crystal & space group & case & functional & remark & result & observed \\
\hline
W2Sc2BC2 & P1 & - & r²SCAN & - & formation energy -0.44 eV/atom & - \\
Ta2HfBaO8 & P-3m1 & - & r²SCAN & - & density 6.191 g/cm³; mean distance to the nearest neighbour 1.941 Å; lattice constant a 5.879 Å; lattice constant c 7.220 Å; mean distance from the Ta site to its 4 nearest neighbours 1.853 Å & - \\
MnCeOTe2 & C2/m & - & GGA-PBEsol & - & formation energy -1.46 eV/atom & - \\
ZnMgSiO4 & Cm & - & WC & - & electron effective mass 0.34 m_e & - \\
Hf2Se3 & C2/m & - & HSE & - & volume 22.3 Å³/atom & - \\
Au3Bi3Te5Se & Cm & on the lattice of In3Bi3Te5Se & HSE & - & theoretical band gap 1.09 eV & - \\
SnSeO & P31 & (0001)-plane biaxial strain: +1%, cell clamped out of plane & LDA & - & theoretical band gap 0.94 eV & - \\
FeCaSrN2 & C2/m & - & PBEsol+DMFT & - & largest lasting moment of a d shell in the paramagnet 3.091 μB; largest instantaneous moment of a d shell 3.261 μB & - \\
Ti3S2Te4 & P3m1 & - & vdW-DF-C09 & - & density of states within about 0.2 eV of the Fermi level 0.451 states/eV per atom & - \\
L10 IrTi & - & -0.8% uniaxial deformation along [110] & HSE & - & theoretical band gap 0.00 eV & unstrained IrTi (phase not stated): band gap = 0 eV (a metal, no gap) \\
Ti2YLiO6 & R3 & +0.5% uniaxial deformation along [11-20] & HSE & - & theoretical band gap 4.83 eV & - \\
Mo2WGe2 & P4/mbm & - & HSEsol & - & volume 14.7 Å³/atom & - \\
Pb2Sn2HgS5 & Cm & +1.5% biaxial strain in the (001) plane & SCAN+rVV10 & - & electron effective mass 0.32 m_e & - \\
SnCu2Pd2 & C2/m & (001)-plane biaxial strain: +2% & GGA-PBEsol & - & theoretical band gap 0.00 eV & - \\
Ag3Au2 & I4/mmm & - & LDA & - & formation energy -0.05 eV/atom & - \\
C7H6FN3O4S2 & P1 & +2.4% biaxial strain in the (001) plane & optB88-vdW & doubtful & electron effective mass 8.79 m_e & - \\
GeSi6C3 & R3m & P = 4.5 GPa & HSE & - & theoretical band gap 0.00 eV & - \\
tetragonal CHN & I4mm & at 2 GPa & optB86b-vdW & - & electron effective mass 1.36 m_e & - \\
C7H10Se5 & P1 & - & LDA & - & hole mass (harmonic mean over directions) 1.961 m_e & - \\
MgZn3Te4 & P-43m & - & PET-OMat-S (machine-learned potential) & - & shear modulus (Hill average) 18.13 GPa; Young's modulus (Hill average) 47.28 GPa; elastic constant C11 55.57 GPa; elastic constant C12 32.54 GPa; elastic constant C44 24.57 GPa; Poisson's ratio (Hill average) 0.304 & - \\
Hf7TaN4 & P3m1 & - & r²SCAN & - & density of states within about 0.4 eV of the Fermi level 0.518 states/eV per atom & - \\
Mn6CrV5 & Immm & - & SCAN+rVV10 & - & density of states within about 0.4 eV of the Fermi level 0.551 states/eV per atom & - \\
C5H5NO & P41212 & - & rVV10 & - & hole mass (harmonic mean over directions) 3.584 m_e & - \\
Au2TlRbI4 & I222 & - & r²SCAN & doubtful & electron effective mass 1.08 m_e & - \\
lithium barium orthosilicate & I-42m & - & G0W0+BSE & - & reflectance at 589 nm 8.065 %; refractive index at 589 nm 1.793 & - \\
Au2CeP2 & I4/mmm & - & r²SCAN & - & formation energy -0.55 eV/atom & - \\
ordered Ba3Mo0.5W0.5O6 & R-3 & (10-10)-plane biaxial strain: +1% & GGA-PBEsol & - & energy relative to the unstrained cell 1.178 meV/atom; mean in-plane stress, positive in tension 1.195 GPa & - \\
BeNaKGeI6 & R3 & - & PET-MAD-S 1.6+D3(BJ) (machine-learned potential) & without LO-TO splitting & highest zone-center phonon 567 cm-1 & - \\
Hf2SnV2Se10 & P-3m1 & - & LDA & - & volume 21.5 Å³/atom & - \\
Sr2Zn4GeSi3 & P-4m2 & +1% biaxial strain in the (001) plane & PET-MAD-S 1.6 (machine-learned potential) & - & energy relative to the unstrained cell 1.413 meV/atom; mean in-plane stress, positive in tension 1.160 GPa & - \\
Ag2AsOF5 & Imm2 & +2% biaxial strain in the (001) plane, other dimensions held & HSE & - & theoretical band gap 3.34 eV & - \\
Al4Ga2N3As3 & P3m1 & - & PET-OMat-S (machine-learned potential) & - & bulk modulus 89 GPa & - \\